DFT results

[a mean-field microkinetic model on RPBE//rev-vdW-DF2 (worse than guessing on published processes)] two-step (EtCp)2MoH2–CH₃CH(CH₃)OH sequence for thermal ALD of Mo on Mo(110), doses: 10 Pa for 2 s then 100 Pa for 10 s, with 5 s purges (remark: this model missed its lab check; the precursor already loosens a ligand as it lands; the model has no sink for the precursor's carbon, so any that stays limits growth; no growth of Mo, with solid C favoured; that may be false, as this functional puts deposition too far uphill; the precursor alone deposits more if its residues can form a compound): net Mo growth per cycle at 300 °C = 0.00 atoms/nm², net Mo growth per cycle at 400 °C = 0.00 atoms/nm²